Compound; Symmetry; Method; Result
CrFeO4F; C2/c; r2SCAN+U; "density 3.43 g/cm³; energy above competing phases -5 meV/atom"
CsCdI3 (caesium cadmium triiodide); R-3m; HSE06; calculated least direct gap 1.60 eV